Calculated properties

Task: estimate the r²SCAN+rVV10 result for an isolated slab with 6 metal-atom layers built from bulk P42/nmc HfO2 in the (101) orientation (indexed on a 3.6 × 3.6 × 5.2 Å cell, with 2 H2O taken up on each face, doped with 2 N for O and 1 O vacancy per 45 Å² cell, dopants in the middle layers) (remark: not checked against measurements).
Answer: mean number of cations bound to N 4, mean bond length of N 2.120 Å, mean Bader charge of N -1.69 e, shortest distance from O vacancy to N 3.37 Å, shortest distance from N to N 3.58 Å and mean change in the bond vectors far from the dopants 0.14 Å

Task: estimate the r²SCAN+rVV10 result for a free-standing (110)-cut membrane of rutile-structured TiO2 (P42/mnm) comprising 6 cationic layers (N-doped on O sites in a 2×1 cell, 2 N and 1 O vacancy per 38 Å² cell, bare, dopants in the second cation layer) (remark: not checked against measurements).
Answer: mean number of cations bound to N 3, mean bond length of N 1.895 Å, mean Bader charge of N -1.33 e, shortest distance from N to N 3.32 Å, shortest distance from N to O vacancy 4.00 Å and mean change in the bond vectors far from the dopants 0.02 Å